At the hybrid DFT (HSE06) level, orthorhombic CsKS in Pnma shows a theoretical band gap of 3.46 eV.
According to DFT-PBEsol, cubic double perovskite Ba$_2$NbO$_6$Y (uniaxial strain ε = +0.5% along [111]) (remark: doubtful) has a hole mass (harmonic mean over directions) of 1.397 m_e.
At the mBEEF level, Al4SnSiTe2 in I-4 shows a volume of 28.1 Å³ per atom.
At the DFT-PBEsol level, rhombohedral As$_2$CuK$_5$ in R$\bar{3}$m (remark: doubtful) shows a hole mass (harmonic mean over directions) of 3.083 m_e.
At the EAM (force field) level, tetragonal CoFe$_4$Pd in P4/mmm (remark: doubtful: it relaxed to a cell whose proportions differ from the given one's by over 8%; without LO-TO splitting) shows a highest zone-center phonon of 279 cm⁻¹.
According to vdW-DF2, monoclinic Br$_2$CdI$_4$InRb in C2 (+0.75% (001) biaxial strain) (remark: doubtful: it relaxed to a cell whose proportions differ from the given one's by over 8%) has a volume of 44.9 Å³ per atom.
According to DFT-PBEsol, trigonal HfLaO$_6$P in P312 (in the LaHfSbO$_6$ lattice) has a bulk modulus of 84 GPa.
At the SCAN+rVV10 level, Au2B2S2TeSe in C2 shows a hole mass (harmonic mean over directions) of 0.579 m_e.